{"compound": "trigonal BGa2N4Sc", "space_group": "#156", "system": "in the unit cell of Ga2AlBN4", "method": "rev-vdW-DF2", "mean distance to the closest neighbouring atom [Å]": 1.769, "mean Sc-site bond distance (CN = 3) [Å]": 2.007}
{"compound": "B2 cobalt aluminide", "space_group": "#221", "system": "in the unit cell of CoFe", "method": "PBE", "mean distance to the closest neighbouring atom [Å]": 2.468, "mean Al-site bond distance (CN = 8) [Å]": 2.468}
{"compound": "trigonal CdTe2Zn", "space_group": "#156", "system": "-2.4% biaxial (0001) strain at constant perpendicular cell length", "method": "PBE", "mean distance to the closest neighbouring atom [Å]": 2.691, "shortest Te–neighbor distance in the first coordination shell [Å]": 2.650, "distance from Te to its farthest first-shell neighbor [Å]": 2.817}
{"compound": "SnHfSi2O8", "space_group": "Pmmm", "system": "on the lattice of SnGeSi2O8", "method": "PBE", "mean distance to the closest neighbouring atom [Å]": 1.846, "mean Hf-site bond distance (CN = 6) [Å]": 1.986}
{"compound": "trigonal In2Pb2Se5", "space_group": "#164", "system": "in the unit cell of Pb2Bi2Se5", "method": "rev-vdW-DF2", "mean distance to the closest neighbouring atom [Å]": 2.926, "mean In-site bond distance (CN = 6) [Å]": 2.898}
{"compound": "cubic Ba2O6PbZr", "space_group": "#225", "system": "-3% biaxial (001) strain at constant perpendicular cell length", "method": "PBE", "mean distance to the closest neighbouring atom [Å]": 2.237, "shortest O–neighbor distance in the first coordination shell [Å]": 2.041, "distance from O to its farthest first-shell neighbor [Å]": 2.187}
{"compound": "monoclinic C4Nb3Ta", "space_group": "#12", "system": "in the unit cell of TaNb3N4", "method": "r2SCAN", "mean distance to the closest neighbouring atom [Å]": 2.192, "mean C-site bond distance (CN = 6) [Å]": 2.210}
{"compound": "rhombohedral MnO3Zr", "space_group": "#161", "system": "-3% biaxial (0001) strain at constant perpendicular cell length", "method": "PBE", "mean distance to the closest neighbouring atom [Å]": 2.035, "shortest Zr–neighbor distance in the first coordination shell [Å]": 2.034, "distance from Zr to its farthest first-shell neighbor [Å]": 2.166}
{"compound": "monoclinic Al6As2PSb3", "space_group": "#8", "system": "sheared by +2.25% between the [100] and [010] axes", "method": "PBEsol", "mean distance to the closest neighbouring atom [Å]": 2.479, "shortest P–neighbor distance in the first coordination shell [Å]": 2.386, "distance from P to its farthest first-shell neighbor [Å]": 2.459}
{"compound": "monoclinic AlGa2N6Sc3", "space_group": "#8", "system": "+1.6% biaxial (100) strain at constant perpendicular cell length", "method": "PBE", "mean distance to the closest neighbouring atom [Å]": 2.009, "shortest Sc–neighbor distance in the first coordination shell [Å]": 2.069, "distance from Sc to its farthest first-shell neighbor [Å]": 2.158}
{"compound": "trigonal LuO6ScTi2", "space_group": "#164", "system": "+2.4% biaxial (10-10) strain at constant perpendicular cell length", "method": "PBE", "mean distance to the closest neighbouring atom [Å]": 2.060, "shortest O–neighbor distance in the first coordination shell [Å]": 1.967, "distance from O to its farthest first-shell neighbor [Å]": 2.257}
{"compound": "rhombohedral GaInO6Sc2", "space_group": "#146", "system": "-3.6% biaxial (0001) strain at constant perpendicular cell length", "method": "PBEsol", "mean distance to the closest neighbouring atom [Å]": 1.967, "shortest O–neighbor distance in the first coordination shell [Å]": 1.913, "distance from O to its farthest first-shell neighbor [Å]": 2.232}
{"compound": "cubic GeW", "space_group": "#198", "system": "in the unit cell of RuGe", "method": "PBEsol", "mean distance to the closest neighbouring atom [Å]": 2.442, "mean W-site bond distance (CN = 13) [Å]": 2.764}
{"compound": "monoclinic GaInO3", "system": "+4.5% biaxial (010) strain at constant perpendicular cell length", "method": "PBEsol", "mean distance to the closest neighbouring atom [Å]": 1.947, "shortest Ga–neighbor distance in the first coordination shell [Å]": 1.878, "distance from Ga to its farthest first-shell neighbor [Å]": 1.945}
{"compound": "cubic BaNaNbO6Zr", "space_group": "#216", "system": "in the unit cell of NaSrZrNbO6", "method": "LDA", "mean distance to the closest neighbouring atom [Å]": 2.145, "mean Ba-site bond distance (CN = 12) [Å]": 2.838}
{"compound": "orthorhombic NiPdSi2", "space_group": "#26", "system": "-3% biaxial (100) strain at constant perpendicular cell length", "method": "PBE", "mean distance to the closest neighbouring atom [Å]": 2.308, "shortest Pd–neighbor distance in the first coordination shell [Å]": 2.381, "distance from Pd to its farthest first-shell neighbor [Å]": 2.742}